DFT results

## magnesium monoxide (MgO), palladium-for-magnesium substitution (PdMg), charge +1, spin 1/2, about D4h symmetry, nucleus: Mg with 6 O at 2.07 to 2.20 Å, 4.24 Å from the atom with the most spin, mean of 4 alike
DFT-HSE06 results
remark: the isotropic part lacks core polarization
isotropic ²⁵Mg hyperfine coupling a: -0.57 MHz
axial ²⁵Mg hyperfine coupling b (A∥ = a + 2b): -0.11 MHz

## diamond (carbon), magnesium–vacancy pair (VC–MgC), charge +1, spin 3/2, about C2h symmetry, nucleus: Mg with 6 C at 2.09 to 2.10 Å, part of the defect, 2.1 Å from the atom with the most spin
r²SCAN on HSE06 geometries results
remark: a state with opposed spins is lower; the ground state is unsure; the isotropic part lacks core polarization
isotropic ²⁵Mg hyperfine coupling a: 7.92 MHz
axial ²⁵Mg hyperfine coupling b (A∥ = a + 2b): 1.77 MHz

## monoclinic zirconium(IV) oxide in #14, tantalum-magnesium pair (TaZr–MgZr), charge -2, spin 1/2, about C1 symmetry, nucleus: Mg with 6 O at 2.04 to 2.28 Å, part of the defect, 3.17 Å from the atom with the most spin
r²SCAN on HSE06 geometries results
remark: the isotropic part lacks core polarization
isotropic ²⁵Mg hyperfine coupling a: -0.77 MHz
axial ²⁵Mg hyperfine coupling b (A∥ = a + 2b): -0.11 MHz

## monoclinic HfO2 in P21/c, Mg on Hf's site next to W on Hf's site, charge +1, spin 1/2, about C1 symmetry, nucleus: Mg with 7 O at 2.01 to 2.41 Å, part of the defect, 2.16 Å from the atom with the most spin
PBEsol on HSE06 geometries results
remark: this charge is never the stable one; the isotropic part lacks core polarization
isotropic ²⁵Mg hyperfine coupling a: 2.13 MHz
axial ²⁵Mg hyperfine coupling b (A∥ = a + 2b): -0.17 MHz

## monoclinic gallium sesquioxide, magnesium-chlorine pair (MgGa–ClO), charge +1, spin 1/2, on the O site with 3 Ga at a mean 1.91 Å and the Ga site with 6 O at a mean 2.00 Å, about C1 symmetry, nucleus: Mg with 5 O at 1.95 to 2.17 Å and 1 Cl at 2.40 Å, part of the defect, 2.17 Å from the atom with the most spin
PBEsol on HSE06 geometries results
remark: the isotropic part lacks core polarization
isotropic ²⁵Mg hyperfine coupling a: 1.63 MHz
axial ²⁵Mg hyperfine coupling b (A∥ = a + 2b): -0.14 MHz

## h-boron nitride, magnesium-carbon pair (MgB–CB), at the measured lattice, charge -1, spin 1/2, about C1 symmetry, nucleus: Mg with 4 N at 1.88 to 2.23 Å, part of the defect, 2.75 Å from the atom with the most spin
PBEsol on HSE06 geometries results
remark: this charge is never the stable one; the isotropic part lacks core polarization
isotropic ²⁵Mg hyperfine coupling a: -5.72 MHz
axial ²⁵Mg hyperfine coupling b (A∥ = a + 2b): -0.59 MHz